Simulation summary

PBEsol gives KMgNiO6I in P312 (+3.6% biaxial strain in the (0001) plane, other dimensions held) a calculated band gap of 1.1 eV.
rigid-ion Morse (force field) predicts that ordered Ge₀.₇₅Si₀.₂₅O₂ in P2/m ((010) biaxial strain, ε = +1.6%) has an energy relative to the unstrained cell of 6.624 meV/atom and a mean in-plane stress, positive in tension of 6.953 GPa.
PBE0 predicts that Pb₂TiSnO₆ in Amm2 (strained +2.25% in shear between [001] and [010]) has a calculated band gap of 3.9 eV.
r2SCAN+rVV10 predicts that AlGaN2 in P3m1 (-2% biaxial strain in the (11-20) plane) (remark: without LO-TO splitting) has a highest zone-center phonon of 751 cm⁻¹.
TASK gives SrGa2As2 in P21/c (-1% biaxial strain in the (001) plane) a hole mass (harmonic mean over directions) of 0.655 m_e.
r²SCAN predicts that MgY₂O₄ in I4/mmm has a density of 5.305 g/cm³, a mean distance to the nearest neighbour of 2.030 Å, a lattice constant a of 3.762 Å, a lattice constant c of 11.77 Å and a mean distance from the Y site to its 9 nearest neighbours of 2.543 Å.
PBE predicts that V₂FeAu in P4/mmm has a density of states within about 0.2 eV of the Fermi level of 1.329 states/eV per atom, a mean Fermi velocity of 2.508 10⁵ m/s, a spin polarisation near the Fermi level of 18.76 % and a largest spin moment on one atom of 1.275 μB.
HSE06@PBE predicts that a two-dimensional crystal of ordered GaSe₀.₅S₀.₅ (both in-plane lattice constants changed by -1%) has a calculated band gap of 3.2 eV.